Simulation summary

single-layer MoSSe (Se side down) on a Pd (100) electrode
functional: r²SCAN+rVV10
unrelaxed work of separation: 1.49 J/m²
spacing: 2.37 Å
work function of the contact: 5.17 eV
change of vacuum level on adding the sheet: 0.290 eV

SrZn2O3 (space group Immm)
functional: DD-r²SCANH with spin-orbit coupling
calculated band gap: 4.0 eV

MgGeP2 (110)/Na2PtO2 (001) junction
functional: r²SCAN+rVV10 with HSE06 band edges
valence offset (film less substrate): -0.489 eV
conduction offset (film less substrate): -1.59 eV

FeAs2 (101) covered by PrN (100)
functional: r²SCAN+rVV10
work of separation: 1.37 J/m²
shortest distance across: 1.82 Å
interface dipole: -1.90 eV

MoSi2N4/In2Se3-tet heterobilayer
functional: r²SCAN+rVV10
binding energy: 15.9 meV/Å²
spacing: 3.36 Å
interface dipole: -0.107 eV

4H SiC (0001)A covered by ilmenite-type CaSnO3 (01-12)
functional: r²SCAN+rVV10
work of separation: 2.96 J/m²
shortest distance across: 1.66 Å
interface dipole: -0.763 eV

Fm-3m BaSe(100) on P-4m2 CdZnTe2(100) [zincblende (110)]
functional: r²SCAN+rVV10
work of separation: 0.334 J/m²
shortest distance across: 2.82 Å
interface dipole: -1.38 eV

BeO (10-10) covered by HfW2 (100), lattice match 3
functional: r²SCAN+rVV10
shortest distance across: 2.15 Å
interface dipole: 0.590 eV